Calculated properties

- α-cristobalite SiO2(101) with 4.9 single silanols per nm², band of the O-H stretch of hydrogen-bonded OH bonded to Si (2 modes per cell) at the reacting site before the step O-Hf(C5H5)(OH)2* + H2O → O-Hf(OH)3* + CpH (earlier: HfCp(NMe2)3 binds at O-H and loses NMe2 as HNMe2, then H2O replaces the grafted group's NMe2 with OH, releasing HNMe2 (twice)), 1.6 nm² cell: rev-vdW-DF2 (remark: not checked against measurements) IIR per cell (E ⊥ surface) 330 km/mol